DFT results

| compound | case | theory | remark | result |
|---|---|---|---|---|
| amorphous InGaZnO4 of low density (5.53 g/cm³) | Ga atom (bonded to 4 O; 2.71 Å from the defect) at an O vacancy holding two H (charge +2; as one H on metal and a hydroxyl; the missing O was bonded to 1 In, 1 Ga and 1 Zn; nearest metals Zn at 1.9 Å, In at 2.1 Å, Ga at 2.7 Å, Zn at 3.4 Å and Zn at 3.4 Å) | DFT (r2SCAN) | such values missed their lab check; a learned potential made the glass | ⁷¹Ga NMR quadrupolar coupling parameter C_Q 21.3 MHz; quadrupolar asymmetry parameter η_Q 0.68 |
| amorphous Ga₂O₃ | Ga atom (bonded to 5 O; 3.94 Å from the defect) at interstitial H (charge -1; as a hydroxyl; nearest metals Ga at 2.5 Å, Ga at 2.6 Å, Ga at 2.6 Å, Ga at 2.7 Å and Ga at 3.0 Å) | DFT (r2SCAN) | such values missed their lab check; a learned potential made the glass; metals trap two of the electrons, and in HSE06 such forms are almost never as stable as charge +1 | ⁷¹Ga NMR quadrupolar coupling parameter C_Q 15.2 MHz; quadrupolar asymmetry parameter η_Q 0.20 |
| amorphous oxide with a metal composition of In:Ga:Zn = 1:3:2 | Ga atom (bonded to 5 O; 3.64 Å from the defect) at an O vacancy holding two H (charge +2; as one H on metal and a hydroxyl; the missing O was bonded to 1 Ga and 3 Zn; nearest metals Ga at 1.7 Å, Zn at 2.1 Å, Zn at 2.2 Å, Zn at 2.7 Å and Ga at 3.0 Å) | LAK on r²SCAN geometries | such values missed their lab check; a learned potential made the glass; includes a lasting rearrangement of the glass | ⁷¹Ga NMR quadrupolar coupling parameter C_Q 31.3 MHz |